HSE06 predicts that perovskite calcium hafnium sulfide has a calculated minimum direct band gap of 2.34 eV and a calculated Eg (with SOC) of 2.28 eV. HSE06 predicts that InTeS (P21/c) has a calculated minimum direct band gap of 1.04 eV and a calculated Eg (with SOC) of 0.48 eV. r2SCAN gives CoSn-type iron monostannide a bulk modulus of 95 GPa. HSE06 predicts that BaSn3O4 (P-62c) has a calculated minimum direct band gap of 2.52 eV.